{"formula": "monoclinic Li2UV2S6", "sg": "C2/m", "xc": "HSE", "calculated electronic band gap [eV]": 1.01}
{"formula": "monoclinic AgAuS4", "sg": "P2/c", "xc": "HSE", "calculated electronic band gap [eV]": 1.03}
{"formula": "trigonal K3MgNi2F9", "sg": "P-3m1", "xc": "HSE", "calculated electronic band gap [eV]": 6.47}
{"formula": "monoclinic KAuZrTe3", "sg": "P2_1/m", "xc": "HSE", "calculated electronic band gap [eV]": 0.41}
{"formula": "SrLaO2I", "sg": "Cmcm", "xc": "HSE", "calculated electronic band gap [eV]": 4.56}
{"formula": "rhombohedral LaH2Br", "sg": "R-3m", "xc": "r2SCAN+rVV10", "calculated electronic band gap [eV]": 2.63}
{"formula": "triclinic C12H8O3S", "sg": "P-1", "xc": "HSE", "calculated electronic band gap [eV]": 4.07}
{"formula": "monoclinic Eu5Re2O12", "sg": "C2/m", "xc": "HSE", "calculated electronic band gap [eV]": 0.00}